Simulation summary

Within DFT-r2SCAN, a-Si0.38Y0.37B0.25OxNy (N/(N+O) = 0.3) (remark: a learned potential made the glass) is found to have an ε(0) of 11.0.
a-Si0.69Al0.31OxNy (N/(N+O) = 0.48) was studied in r²SCAN+rVV10 (remark: a learned potential made the glass), where its mass per unit volume equals 2.862 g cm⁻³, its elastic modulus (E) equals 169 GPa, its mean cationic coordination number ⟨CN⟩ equals 4.08, its avg. bond length equals 1.739 Å and its formation energy per atom (E_form) equals -2.04 eV per atom.
a-La0.59Ta0.31Zr0.05Te0.05O1.86 was studied in r²SCAN with HSE06's shift (remark: a learned potential made the glass), where its calculated Tauc band gap equals 4.90 eV and its refractive index n at λ = 633 nm equals 2.073.
a-Si0.56B0.44O1.78 was studied in r²SCAN+rVV10 (remark: a learned potential made the glass), where its mass per unit volume equals 2.056 g cm⁻³, its elastic modulus (E) equals 41.9 GPa, its mean cationic coordination number ⟨CN⟩ equals 3.56, its avg. bond length equals 1.524 Å and its formation energy per atom (E_form) equals -2.79 eV per atom.
Within r²SCAN with HSE06's shift, amorphous Si57K18P13Ge12 oxide (remark: a learned potential made the glass) is found to have a calculated Tauc band gap of 6.00 eV and a refractive index n at λ = 633 nm of 1.488.
Within r²SCAN with HSE06's shift, a-Si0.51B0.37P0.12O1.875 (remark: a learned potential made the glass) is found to have a calculated Tauc band gap of 7.90 eV and a refractive index n at λ = 633 nm of 1.471.
a-Ga0.35Si0.3W0.2Sn0.15O2.025 was studied in r²SCAN with HSE06's shift (remark: a learned potential made the glass), where its calculated Tauc band gap equals 4.25 eV and its refractive index n at λ = 633 nm equals 1.760.
Within r²SCAN+rVV10, a-Zn0.63W0.2Si0.17O1.57 (remark: a learned potential made the glass) is found to have a mass per unit volume of 5.337 g cm⁻³, an elastic modulus (E) of 67.9 GPa, a mean cationic coordination number ⟨CN⟩ of 4.45, an avg. bond length of 1.900 Å and a formation energy per atom (E_form) of -2.07 eV per atom.
Within r²SCAN with HSE06's shift, amorphous Ge32As16Te40Se12 (remark: a learned potential made the glass; this method failed a lab check: Tauc gap, between like materials) is found to have a calculated Tauc band gap of 0.623 eV.
Within DFT-r2SCAN, amorphous Si45As25Se30 (remark: a learned potential made the glass) is found to have an ε(0) of 10.7.
a-Ni0.5Mo0.1B0.4 was studied in DFT-r2SCAN (remark: a learned potential made the glass), where its mass per unit volume equals 7.855 g cm⁻³, its average coordination number Z equals 11.3, its avg. bond length equals 2.325 Å and its formation energy per atom (E_form) equals -0.154 eV per atom.
amorphous Al65Ta29Hf6 oxide was studied in r²SCAN+rVV10 (remark: a learned potential made the glass), where its mass per unit volume equals 5.481 g cm⁻³, its elastic modulus (E) equals 145 GPa, its mean cationic coordination number ⟨CN⟩ equals 5.08, its avg. bond length equals 1.889 Å and its formation energy per atom (E_form) equals -3.18 eV per atom.
amorphous 43.5Ta2O5-30.4Bi2O3-26.1TeO2 (mol%) was studied in r²SCAN with HSE06's shift (remark: a learned potential made the glass), where its calculated Tauc band gap equals 3.94 eV and its refractive index n at λ = 633 nm equals 2.201.
Within DFT-HSE06, amorphous Ge36As19Se38.7Te6.3 (remark: a learned potential made the glass) is found to have a calculated band gap (tail states excluded) of 1.71 eV.
Within DFT-r2SCAN, B13Co20Fe62Ta5 metallic glass (remark: a learned potential made the glass) is found to have a mass per unit volume of 8.440 g cm⁻³, an average coordination number Z of 12.5, an avg. bond length of 2.522 Å and a formation energy per atom (E_form) of 0.0404 eV per atom.
Within r²SCAN+rVV10, amorphous As25Te49Se26 (remark: a learned potential made the glass) is found to have a mass per unit volume of 5.167 g cm⁻³, an elastic modulus (E) of 17.3 GPa, an average coordination number Z of 2.34, an avg. bond length of 2.615 Å and a formation energy per atom (E_form) of 0.0673 eV per atom.
Within r²SCAN+rVV10, a-Si0.17B0.35C0.3N0.18 (3.053 g/cm3) (remark: a learned potential made the glass) is found to have an elastic modulus (E) of 376 GPa, an avg. bond length of 1.683 Å, a formation energy per atom (E_form) of -0.109 eV per atom and a pressure of 12 GPa.
a-As24Ge11.5Se38.1Te26.4 was studied in r²SCAN+D3 (remark: a learned potential made the glass), where its formation energy per atom (ΔEf) equals -0.0227 eV per atom.
a-Si0.63Zr0.23Al0.14OxNy (N/(N+O) = 0.57) was studied in DFT-r2SCAN (remark: a learned potential made the glass), where its ε(0) equals 11.6.
Within r²SCAN with HSE06's shift, amorphous La50Zr50 oxynitride with 25% N (remark: a learned potential made the glass) is found to have a calculated Tauc band gap of 3.44 eV and a refractive index n at λ = 633 nm of 2.292.
Within r²SCAN+D3, a-Ge25S51Sb24 (remark: a learned potential made the glass) is found to have a formation energy per atom (ΔEf) of -0.168 eV per atom.
Within r²SCAN with HSE06's shift, a-Zr0.8Bi0.2O1.9 (remark: a learned potential made the glass) is found to have a calculated Tauc band gap of 4.16 eV and a refractive index n at λ = 633 nm of 2.261.
a-B0.5Si0.5OxNy (N/(N+O) = 0.28) was studied in r²SCAN with HSE06's shift (remark: a learned potential made the glass), where its calculated Tauc band gap equals 5.37 eV and its refractive index n at λ = 633 nm equals 1.585.
Within DFT-HSE06, amorphous Si20As5S75 (remark: a learned potential made the glass) is found to have a calculated band gap (tail states excluded) of 3.54 eV.